Computed values

Q: What does HISS give for ordered Sn₁.₅Si₀.₅Pb₃ in R3m, #160?
A: The computed band gap is 0.00 eV.

Q: What does vdW-DF3-opt2 give for ordered Hf₀.₅Zr₀.₅Ag in P4mm, #99?
A: The computed band gap is 0.00 eV.

Task: estimate the TASK result for B1 CdS (+3% strain applied along the [001] axis).
Answer: computed band gap 1.13 eV
In experiments on unstrained CdS (phase not stated), the band gap is 2.4 eV (bulk crystal).

Task: estimate the HSE06+D3(BJ) result for As₅P₆Sb in P31m, #157 (remark: doubtful: it relaxed to a cell whose proportions differ from the given one's by over 8%).
Answer: computed band gap 0.00 eV

Task: estimate the DFT-HSE06 result for BaHfNbO₆Sr in F4̄3m, #216.
Answer: computed band gap 0.00 eV

Task: estimate the DD-r²SCANH result for Br₅IPtTl₂ in I4mm, #107.
Answer: computed band gap 2.08 eV

Q: What does DFT-r2SCAN give for Ca₂CoNi₂ intermetallic in C2/m, #12 (remark: not the ground state)?
A: The computed band gap is 0.00 eV.

Q: What does DFT-HSE06 give for Si in P4₃2₁2, #96?
A: The computed band gap is 1.74 eV.
Experiment gives Si (α) a band gap of 1.1 eV.

Task: estimate the DFT-r2SCAN result for scandium hafnium nitride (Sc₂Hf₃N₄) in P3̄m1, #164.
Answer: computed band gap 0.00 eV

Task: estimate the vdW-DF-cx result for Hf₃NbAl₂ intermetallic in C2/m, #12.
Answer: computed band gap 0.00 eV

Task: estimate the DD-RSH-CAM result for GePbS₄ in I4̄, #82.
Answer: computed band gap 2.32 eV

Q: What does GW (G₀W₀@HSE06) give for C₂InKO₆ in R3̄, #148 (+1.6% (0001) biaxial strain)?
A: The computed band gap is 7.02 eV.

Q: What does DFT-HSE06 give for HgMn₃S₃Te in Pmm2, #25 (constrained to the Mg₃HgS₃Te lattice)?
A: The computed band gap is 1.14 eV.

Task: estimate the DFT-HSE06 result for BaClPSr in R3m, #160.
Answer: computed band gap 2.15 eV

Q: What does PBEsol+DMFT give for tungsten titanium molybdenum sulfide (W₂TiMoS₈) in P3m1, #156?
A: The computed band gap is 0.00 eV.

Q: What does DFT-HSE06 give for La2RhGa in P4/mmm?
A: The computed band gap is 0.00 eV.